First-principles data

PBEsol predicts that CuAu-ordered AlGaN2 in P-4m2 has a computed largest gap near EF of 2.777 eV and a computed occupied-unoccupied gap of 2.777 eV.
PBEsol predicts that ordered SrTe0.25Se0.75 in Pm-3m has a density of 4.704 g/cm^3, a ⟨dNN⟩ of 3.160 Å, an a-axis lattice constant of 6.319 Å, a mean Te–neighbor distance (6 nearest neighbors) of 3.160 Å and a mean Se–neighbor distance (6 nearest neighbors) of 3.160 Å.
r2SCAN gives Li substituting for Mg (site 2 of 3) in MgCd in P3m1 (16.7% Li) a density of states N(E) averaged over approximately EF ± 0.4 eV of 0.315 states/eV per atom.
r2SCAN predicts that hexagonal LaCl3 has an a-axis lattice constant of 7.535 Å and a lattice constant c of 4.373 Å. When it is measured, a = 7.483, c = 4.375 Å.
r2SCAN gives rhombohedral perovskite BiAlO3(11-20) (5.4 Å film) an ionization potential of 5.3 eV.
LDA predicts that a sheet of In2SeS in P-3m1 (2 layers) has an electron affinity χ of 5.2 eV.
WC gives α-PbO2-type GeO2 in Pbcn a computed E_gap of 1.2 eV. In the lab, GeO2 (amorphous) shows an optical gap of 5.63 eV.
r2SCAN gives the (100) surface of Ti2PtNiSi2 in Pmn21 (5.6 Å film) a ⟨dNN⟩ of 2.388 Å, a distance between the top and bottom atomic planes of the slab of 4.133 Å and a smallest interatomic separation of 2.215 Å.
PBE+D3(BJ) predicts that a neutral As vacancy (site 1 of 2) in In2PAs in R3m (32-atom cell, from the pure elements) (remark: doubtful: it includes the strain energy of another functional's geometry) has a formation enthalpy of 2.5 eV.
revTPSS predicts that a film with its surfaces parallel to the (001) planes of MgO (about 8 Å thick, with Zn for the outermost Mg) has an ionization potential of 4.9 eV.
r2SCAN gives a neutral V_H center in α-PbO2-type MgH2 (24-atom cell, H-rich) a formation enthalpy of 1.5 eV.
PBEsol gives Cs2Rb(010) in Fmmm (15.1 Å film) (remark: doubtful) a density of states N(E) averaged over approximately EF ± 0.2 eV of 1.189 states/eV per atom.
LDA (VWN) predicts that hcp Sr in P63/mmc has a density of states N(E) averaged over approximately EF ± 0.2 eV of 1.543 states/eV per atom and a mean magnitude of the group velocity on the Fermi surface of 2.415 10⁵ m/s.
r2SCAN gives PtAuMg6 in P-6m2 a density of states N(E) averaged over approximately EF ± 0.4 eV of 0.341 states/eV per atom.
PBEsol predicts that GeSiN2O in P21 has a ΔEf of -1.2 eV per atom.
PBEsol predicts that w-BN(11-20) in P63mc (8.9 Å film) has an electron affinity χ of 2.9 eV. When BN (cubic, F-43m) is measured, the electron affinity is -0.3 eV.